Calculated properties

With r2SCAN, we obtain for O vacancy in amorphous In–Ga–O with a cation ratio In:Ga of 3:1 (Fermi level at the conduction band edge, relative to ½O$_2$) (remark: a learned potential made the glass; not checked against measurements) a SD of E$_{form}$ over sites (charge state +2) of 0.48 eV.